[GGA-PBEsol] Pd₅Te₂ [C2/m], (100) face, film thickness 12.4 Å (remark: doubtful: the cells may differ in a second way, such as a distortion that only some of them made, so their differences needn't come from the stated change): average DOS within approximately ±0.2 eV of the Fermi level = 0.629 states/eV per atom
[r2SCAN+SOC] Pd₂Ta [Immm], (100) face, film thickness 5.7 Å: average DOS within approximately ±0.2 eV of the Fermi level = 1.067 states/eV per atom
[HISS] Pd3In [P63/mmc]: average DOS within approximately ±0.2 eV of the Fermi level = 0.277 states/eV per atom
[DFT-LDA] ZrNbSe4 [P2/m]: average DOS within approximately ±0.2 eV of the Fermi level = 0.462 states/eV per atom
[GGA-PBEsol] Co₂GeMn₂Si [P6̄m2], (112̄0) face, film thickness 4.0 Å: average DOS within approximately ±0.2 eV of the Fermi level = 0.978 states/eV per atom, DOS spin polarization near E_F = -0.14 %, max. atomic spin moment m_s = 2.526 Bohr magnetons
[r2SCAN+SOC] AgLa₂Si₃ [P6̄m2], (112̄0) face, film thickness 8.4 Å (remark: doubtful): average DOS within approximately ±0.2 eV of the Fermi level = 0.610 states/eV per atom
[optB88-vdW] Al₂C₂TaTi₃ [P3m1], (112̄0) face, film thickness 6.1 Å: average DOS within approximately ±0.2 eV of the Fermi level = 0.660 states/eV per atom
[GGA-PBEsol] HfO₈Ti₂W [Cmmm], (100) face, film thickness 9.9 Å (remark: doubtful: the cells may differ in a second way, such as a distortion that only some of them made, so their differences needn't come from the stated change): average DOS within approximately ±0.2 eV of the Fermi level = 0.484 states/eV per atom
[GGA-PBEsol] Co [R-3m], (0001) surface, 22.6 Å film: average DOS within approximately ±0.2 eV of the Fermi level = 0.998 states/eV per atom, DOS spin polarization near E_F = -70.12 %, max. atomic spin moment m_s = 1.899 Bohr magnetons
[SOGGA] Ni₂W, (110) slab, around 11 Å thick, {111} surface in the parent cubic setting, substitutional Pd on the outermost Ni sites: average DOS within approximately ±0.2 eV of the Fermi level = 0.706 states/eV per atom
[r²SCAN] C₄Hf₃W [C2/m]: average DOS within approximately ±0.2 eV of the Fermi level = 0.277 states/eV per atom
[r²SCAN] Fe₇Zr₆ [R3̄m], (101̄1) face, film thickness 12.7 Å: average DOS within approximately ±0.2 eV of the Fermi level = 0.863 states/eV per atom, DOS spin polarization near E_F = -14.67 %, max. atomic spin moment m_s = 2.657 Bohr magnetons
[HSE] TaWMo4Al2 [R-3m], (11-20) surface, 6.6 Å film: average DOS within approximately ±0.2 eV of the Fermi level = 0.740 states/eV per atom
[MS1] C₂TaZr [P4/nmm], (100) face, film thickness 9.6 Å (remark: doubtful): average DOS within approximately ±0.2 eV of the Fermi level = 0.388 states/eV per atom
[r²SCAN] Nb₅Se₄ [I4/m], (101) face, film thickness 9.7 Å: average DOS within approximately ±0.2 eV of the Fermi level = 0.636 states/eV per atom
[vdW-DF3-opt1] Ti4Ru5Sn [P4/mmm]: average DOS within approximately ±0.2 eV of the Fermi level = 0.215 states/eV per atom
[AM05] LaSiZn [I4₁md], (110) face, film thickness 6.0 Å: average DOS within approximately ±0.2 eV of the Fermi level = 0.649 states/eV per atom
[DFT-LDA] InSbSn [R3m], (112̄0) face, film thickness 4.2 Å (remark: doubtful): average DOS within approximately ±0.2 eV of the Fermi level = 0.425 states/eV per atom
[GGA-PBEsol] GaPd₂Sr₂, (100) slab, ~10 Å thick, indexed on the ordered crystal's axes, outermost Sr replaced by Eu (remark: doubtful): average DOS within approximately ±0.2 eV of the Fermi level = 1.210 states/eV per atom
[HSE] HfScSn, (100) slab, ~8 Å slab cut parallel to {110} of the tetragonal parent structure, with Zr occupying the outermost Sc sites: average DOS within approximately ±0.2 eV of the Fermi level = 0.782 states/eV per atom
[HSE] Nb₆PdV [I4/mmm], (100) face, film thickness 4.6 Å (remark: doubtful): average DOS within approximately ±0.2 eV of the Fermi level = 0.946 states/eV per atom
[GGA-PBEsol] Sc2MnRh3 [Cmmm], (010) surface, 6.6 Å film: average DOS within approximately ±0.2 eV of the Fermi level = 0.725 states/eV per atom, DOS spin polarization near E_F = 8.59 %, max. atomic spin moment m_s = 3.329 Bohr magnetons
[r²SCAN] WRh [P4/mmm], (110) surface, 7.7 Å film: average DOS within approximately ±0.2 eV of the Fermi level = 0.988 states/eV per atom
[GGA-PBEsol] NbRh5 [Cmmm], (100) surface, 5.7 Å film: average DOS within approximately ±0.2 eV of the Fermi level = 1.495 states/eV per atom